Calculated properties

* amorphous phase of In-Ga-Zn-O with 2:1:2 cation stoichiometry, O atom (neighbours Ga at 1.87 Å (which has 4 O), In at 2.06 Å (4 O), In at 2.09 Å (5 O)), defect-free, quenched sample 7, 1 eV broadening, energy scale calibrated to ZnO's measured peak: r²SCAN with half a core hole (remark: such values missed their lab check; a learned potential made the glass) oxygen K-edge photoabsorption onset (defined by σ reaching 0.25 Mb) 531.68 eV, E_centroid (O K-edge XAS, 528–548 eV) 538.73 eV, O K-edge XAS peak position (1st of 2 peaks) 533.2 eV, energy of the 2nd of 2 maxima in the oxygen K-edge X-ray absorption spectrum 539.1 eV
* amorphous In-Ga-Zn oxide (In:Ga:Zn = 2:2:1), O atom (neighbours Zn at 1.94 Å (which has 4 O), In at 2.17 Å (5 O), In at 2.23 Å (6 O), In at 2.29 Å (6 O)), defect-free, quenched sample 1, 1 eV broadening, energy scale calibrated to ZnO's measured peak: r²SCAN with a full core hole (remark: such values missed their lab check; a learned potential made the glass) oxygen K-edge photoabsorption onset (defined by σ reaching 0.25 Mb) 531.41 eV, E_centroid (O K-edge XAS, 528–548 eV) 538.33 eV, O K-edge XAS peak position (1st of 3 peaks) 532.8 eV, energy of the 2nd of 3 maxima in the oxygen K-edge X-ray absorption spectrum 538.2 eV, energy position of peak 3 of 3 in the O K-edge absorption spectrum 540.2 eV